{"compound": "CoNi2Ir3", "space_group": "C2/m, monoclinic", "method": "r²SCAN + SOC", "local orbital moment on Co with [−0.30 0 1] as the spin quantisation axis [Bohr magnetons]": 0.103, "local orbital moment on Ni with [−0.30 0 1] as the spin quantisation axis [Bohr magnetons]": 0.062, "local orbital moment on Co with [0.60 0 1] as the spin quantisation axis [Bohr magnetons]": 0.078, "local orbital moment on Ni with [0.60 0 1] as the spin quantisation axis [Bohr magnetons]": 0.031}
{"compound": "VMnP", "space_group": "Pnma, orthorhombic", "method": "r²SCAN + SOC", "orbital magnetic moment of manganese with spins along the b axis [Bohr magnetons]": 0.018, "m_orb(Mn) for M ∥ c [Bohr magnetons]": 0.020}
{"compound": "FeNi2Al4", "space_group": "R-3m", "method": "r²SCAN + SOC", "local orbital moment on Fe with [0.50 1 0.25] as the spin quantisation axis [Bohr magnetons]": 0.047, "local orbital moment on Ni with [0.50 1 0.25] as the spin quantisation axis [Bohr magnetons]": 0.002, "orbital magnetic moment of iron with spins along the a axis [Bohr magnetons]": 0.045}
{"compound": "Ni4Rh4Pt", "space_group": "I4/mmm, tetragonal", "method": "r²SCAN + SOC", "m_orb(Rh) for M ∥ c [Bohr magnetons]": 0.058, "m_orb(Pt) for M ∥ c [Bohr magnetons]": 0.089, "orbital magnetic moment of nickel with spins along the a axis [Bohr magnetons]": 0.047, "orbital magnetic moment of rhodium with spins along the a axis [Bohr magnetons]": 0.064, "orbital magnetic moment of platinum with spins along the a axis [Bohr magnetons]": 0.122}